Au_4 cluster on the clean distorted cubic TaN(100) surface (lowest form found, unreacted with the surface) was studied in RPBE (remark: the same calculation in r2SCAN+rVV10 missed its lab check; the thin slab's layers came apart, and that gain counts as binding; a larger cell may hold a lower, longer shape; a soft, vacancy-free slab, unlike the real crystal), where its average adatom–adatom binding energy per atom of the cluster, isolated-adatom reference (positive = attractive) equals 0.13 eV, its detachment energy of one atom to an isolated adatom equals 0.31 eV, its energy per atom relative to the bulk metal equals -0.02 eV, its Eb/n relative to isolated gas-phase atoms (positive = bound) equals 2.47 eV and its ΔE of fission into supported clusters of size 2 and 2 equals 0.36 eV.
Cu_2 on H-terminated Si(100)-(2×1), one H per dimer atom (lowest form found, unreacted with the surface) was studied in r2SCAN+rVV10 (remark: this method missed its lab check; an atom lies within the surface; includes the cost of raising sunken adatoms to the surface), where its average adatom–adatom binding energy per atom of the cluster, isolated-adatom reference (positive = attractive) equals 0.31 eV and its detachment energy of one atom to an isolated adatom equals 0.62 eV.
the clean α-Al2O3(0001) surface with an adsorbed Rh_6 cluster (lowest form found, unreacted with the surface) was studied in rev-vdW-DF2 (remark: the same calculation in r2SCAN+rVV10 missed its lab check; the flat form isn't level), where its average adatom–adatom binding energy per atom of the cluster, isolated-adatom reference (positive = attractive) equals 1.76 eV, its detachment energy of one atom to an isolated adatom equals 2.24 eV, its energy per atom relative to the bulk metal equals 2.05 eV, its Eb/n relative to isolated gas-phase atoms (positive = bound) equals 4.06 eV, its ΔE of fission into supported clusters of size 4 and 2 equals 3.01 eV and its ΔE of fission into supported clusters of size 3 and 3 equals 4.00 eV.
Within r2SCAN+rVV10, a cluster of 2 ruthenium atoms on an octahedrally coordinated (1T) HfS2 monolayer (lowest form found, unreacted with the surface) (remark: this method missed its lab check; a much lower form may have been missed; rests on an intact structure that is metastable against reacting with the surface) is found to have an average adatom–adatom binding energy per atom of the cluster, isolated-adatom reference (positive = attractive) of -0.44 eV, a detachment energy of one atom to an isolated adatom of -0.89 eV, an energy per atom relative to the bulk metal of 2.58 eV and an Eb/n relative to isolated gas-phase atoms (positive = bound) of 4.09 eV.
the clean Ti-terminated TiN(111) surface with an adsorbed Fe_2 cluster (lowest form found, unreacted with the surface) was studied in RPBE (remark: the same calculation in r2SCAN+rVV10 missed its lab check; the slab's magnetism may be an artefact), where its average adatom–adatom binding energy per atom of the cluster, isolated-adatom reference (positive = attractive) equals 0.13 eV, its detachment energy of one atom to an isolated adatom equals 0.26 eV, its energy per atom relative to the bulk metal equals 0.52 eV and its Eb/n relative to isolated gas-phase atoms (positive = bound) equals 3.75 eV.
a 2-atom Ir cluster on Ge(100)-(2×1), with one H on each dimer atom (lowest form found, including any reaction with the surface) was studied in rev-vdW-DF2 (remark: the same calculation in r2SCAN+rVV10 missed its lab check; may include a change of the surface itself; it reacts with the surface, and a lower structure may well be missing), where its average adatom–adatom binding energy per atom of the cluster, isolated-adatom reference (positive = attractive) equals 0.80 eV, its energy per atom relative to the bulk metal equals 1.24 eV and its Eb/n relative to isolated gas-phase atoms (positive = bound) equals 6.47 eV.
Within r2SCAN+rVV10, a 2-atom Co cluster on Co(0001) (lowest form found, unreacted with the surface) (remark: this method missed its lab check) is found to have an average adatom–adatom binding energy per atom of the cluster, isolated-adatom reference (positive = attractive) of 0.07 eV, a detachment energy of one atom to an isolated adatom of 0.13 eV and an Eb/n relative to isolated gas-phase atoms (positive = bound) of 4.02 eV.
Within r2SCAN+rVV10, tantalum cluster containing 2 atoms on alpha-cristobalite SiO2(101), single silanol density 4.9 per nm² (lowest form found, unreacted with the surface) (remark: this method missed its lab check; may include a change of the surface itself; rests on an intact structure that is metastable against reacting with the surface) is found to have an average adatom–adatom binding energy per atom of the cluster, isolated-adatom reference (positive = attractive) of 1.96 eV, a detachment energy of one atom to an isolated adatom of 3.93 eV, an energy per atom relative to the bulk metal of 5.12 eV and an Eb/n relative to isolated gas-phase atoms (positive = bound) of 3.18 eV.
Within r2SCAN+rVV10, a cluster of 3 gold atoms on the ruthenium (0001) surface with a quarter monolayer of oxygen ordered (2×2) in hcp hollow sites (lowest form found, unreacted with the surface) (remark: this method missed its lab check; the slab's magnetism may be an artefact) is found to have an average adatom–adatom binding energy per atom of the cluster, isolated-adatom reference (positive = attractive) of 0.15 eV, a detachment energy of one atom to an isolated adatom of 0.31 eV, an energy per atom relative to the bulk metal of 0.45 eV and an Eb/n relative to isolated gas-phase atoms (positive = bound) of 3.37 eV.
Within r2SCAN+rVV10, Mo_2 on 2D hexagonal BN (monolayer) (lowest form found, unreacted with the surface) (remark: this method missed its lab check; the flat form isn't level) is found to have an average adatom–adatom binding energy per atom of the cluster, isolated-adatom reference (positive = attractive) of 1.30 eV, a detachment energy of one atom to an isolated adatom of 2.59 eV, an energy per atom relative to the bulk metal of 4.45 eV and an Eb/n relative to isolated gas-phase atoms (positive = bound) of 1.54 eV.
Within r2SCAN+rVV10, Fe4 cluster adsorbed on monolayer MoS2 (lowest form found, unreacted with the surface) (remark: this method missed its lab check) is found to have an average adatom–adatom binding energy per atom of the cluster, isolated-adatom reference (positive = attractive) of 0.69 eV, an energy per atom relative to the bulk metal of 2.13 eV and an Eb/n relative to isolated gas-phase atoms (positive = bound) of 2.76 eV.
Within PBEsol, Cu4 cluster on W(110) (lowest form found, unreacted with the surface) (remark: the same calculation in r2SCAN+rVV10 missed its lab check) is found to have an average adatom–adatom binding energy per atom of the cluster, isolated-adatom reference (positive = attractive) of 0.22 eV, a detachment energy of one atom to an isolated adatom of 0.39 eV, an energy per atom relative to the bulk metal of -0.02 eV, an Eb/n relative to isolated gas-phase atoms (positive = bound) of 4.10 eV and a ΔE of fission into supported clusters of size 2 and 2 of 0.43 eV.
nickel cluster (n = 5) on a bare AlN(10-10) substrate (lowest form found, unreacted with the surface) was studied in rev-vdW-DF2 (remark: the same calculation in r2SCAN+rVV10 missed its lab check), where its average adatom–adatom binding energy per atom of the cluster, isolated-adatom reference (positive = attractive) equals 0.95 eV, its detachment energy of one atom to an isolated adatom equals 1.36 eV, its energy per atom relative to the bulk metal equals 1.07 eV and its ΔE of fission into supported clusters of size 3 and 2 equals 1.04 eV.
Au4 cluster on Cu(100) (lowest form found, unreacted with the surface) was studied in r2SCAN+rVV10 (remark: this method missed its lab check; a larger cell may hold a lower, longer shape), where its average adatom–adatom binding energy per atom of the cluster, isolated-adatom reference (positive = attractive) equals 0.11 eV, its detachment energy of one atom to an isolated adatom equals 0.07 eV, its energy per atom relative to the bulk metal equals -0.07 eV, its Eb/n relative to isolated gas-phase atoms (positive = bound) equals 3.89 eV and its ΔE of fission into supported clusters of size 2 and 2 equals 0.15 eV.
Cu5 cluster on Ta(110) (lowest form found, unreacted with the surface) was studied in PBEsol (remark: the same calculation in r2SCAN+rVV10 missed its lab check), where its average adatom–adatom binding energy per atom of the cluster, isolated-adatom reference (positive = attractive) equals 0.13 eV, its detachment energy of one atom to an isolated adatom equals 0.19 eV, its energy per atom relative to the bulk metal equals -0.05 eV, its Eb/n relative to isolated gas-phase atoms (positive = bound) equals 4.12 eV and its ΔE of fission into supported clusters of size 3 and 2 equals 0.21 eV.
Within rev-vdW-DF2, tungsten cluster (n = 3) on a bare MgO(100) substrate (lowest form found, unreacted with the surface) (remark: the same calculation in r2SCAN+rVV10 missed its lab check; a lower structure may have been missed; the flat form isn't level) is found to have an average adatom–adatom binding energy per atom of the cluster, isolated-adatom reference (positive = attractive) of 2.80 eV, a detachment energy of one atom to an isolated adatom of 4.16 eV, an energy per atom relative to the bulk metal of 4.26 eV and an Eb/n relative to isolated gas-phase atoms (positive = bound) of 4.47 eV.
Within r2SCAN+rVV10, titanium cluster (n = 5) on a bare TiC(100) substrate (lowest form found, unreacted with the surface) (remark: this method missed its lab check; rests on an intact structure that is metastable against reacting with the surface) is found to have an average adatom–adatom binding energy per atom of the cluster, isolated-adatom reference (positive = attractive) of 0.40 eV, a detachment energy of one atom to an isolated adatom of 0.60 eV, an energy per atom relative to the bulk metal of 0.69 eV, an Eb/n relative to isolated gas-phase atoms (positive = bound) of 4.18 eV and a ΔE of fission into supported clusters of size 3 and 2 of 0.91 eV.
Cu6 cluster adsorbed on monolayer WS2 (lowest form found, unreacted with the surface) was studied in r2SCAN+rVV10 (remark: this method missed its lab check), where its average adatom–adatom binding energy per atom of the cluster, isolated-adatom reference (positive = attractive) equals 1.15 eV, its detachment energy of one atom to an isolated adatom equals 1.94 eV, its energy per atom relative to the bulk metal equals 1.54 eV, its Eb/n relative to isolated gas-phase atoms (positive = bound) equals 2.60 eV, its ΔE of fission into supported clusters of size 4 and 2 equals 2.56 eV and its ΔE of fission into supported clusters of size 3 and 3 equals 2.98 eV.
a supported Ti_2 cluster on SiC(0001) (4H polytype, one terminal H on every top Si site) (lowest form found, including any reaction with the surface) was studied in rev-vdW-DF2 (remark: the same calculation in r2SCAN+rVV10 missed its lab check; it reacts with the surface, and a lower structure may well be missing), where its average adatom–adatom binding energy per atom of the cluster, isolated-adatom reference (positive = attractive) equals 1.67 eV, its energy per atom relative to the bulk metal equals 1.89 eV and its Eb/n relative to isolated gas-phase atoms (positive = bound) equals 3.50 eV.
Within r2SCAN+rVV10, ruthenium cluster (n = 6) on a bare GaN(10-10) substrate (lowest form found, unreacted with the surface) (remark: this method missed its lab check; a larger cell may hold a lower, longer shape; the flat form isn't level) is found to have an average adatom–adatom binding energy per atom of the cluster, isolated-adatom reference (positive = attractive) of 1.73 eV, a detachment energy of one atom to an isolated adatom of 2.49 eV, an energy per atom relative to the bulk metal of 1.96 eV, an Eb/n relative to isolated gas-phase atoms (positive = bound) of 4.71 eV, a ΔE of fission into supported clusters of size 4 and 2 of 2.64 eV and a ΔE of fission into supported clusters of size 3 and 3 of 3.38 eV.
a 2-atom copper cluster supported on β-Si3N4(10-10) bearing 4.5 NH2 and 4.5 NH per square nanometre (lowest form found, unreacted with the surface) was studied in rev-vdW-DF2 (remark: the same calculation in r2SCAN+rVV10 missed its lab check; may include a change of the surface itself), where its average adatom–adatom binding energy per atom of the cluster, isolated-adatom reference (positive = attractive) equals 1.00 eV, its detachment energy of one atom to an isolated adatom equals 1.99 eV, its energy per atom relative to the bulk metal equals 1.58 eV and its Eb/n relative to isolated gas-phase atoms (positive = bound) equals 2.02 eV.
supported W_3 on the bare CoSi2(111) surface terminated by the Si-Co-Si trilayer (lowest form found, unreacted with the surface) was studied in r2SCAN+rVV10 (remark: this method missed its lab check; rests on an intact structure that is metastable against reacting with the surface), where its average adatom–adatom binding energy per atom of the cluster, isolated-adatom reference (positive = attractive) equals -0.94 eV, its detachment energy of one atom to an isolated adatom equals -0.47 eV, its energy per atom relative to the bulk metal equals 1.56 eV and its Eb/n relative to isolated gas-phase atoms (positive = bound) equals 6.79 eV.
Within r2SCAN+rVV10, the Cu_5 cluster on Mo(110) with a 1/2 ML (2×1) O overlayer in threefold hollows (lowest form found, unreacted with the surface) (remark: this method missed its lab check; a larger cell may hold a lower, longer shape) is found to have an average adatom–adatom binding energy per atom of the cluster, isolated-adatom reference (positive = attractive) of 0.32 eV, a detachment energy of one atom to an isolated adatom of 0.37 eV, an energy per atom relative to the bulk metal of 0.81 eV and an Eb/n relative to isolated gas-phase atoms (positive = bound) of 3.32 eV.
a 2-atom Ir cluster on bare hexagonal La2O3(0001) (lowest form found, including any reaction with the surface) was studied in PBEsol (remark: the same calculation in r2SCAN+rVV10 missed its lab check; may include a change of the surface itself; it reacts with the surface, and a lower structure may well be missing), where its average adatom–adatom binding energy per atom of the cluster, isolated-adatom reference (positive = attractive) equals 1.15 eV, its energy per atom relative to the bulk metal equals 3.38 eV and its Eb/n relative to isolated gas-phase atoms (positive = bound) equals 5.00 eV.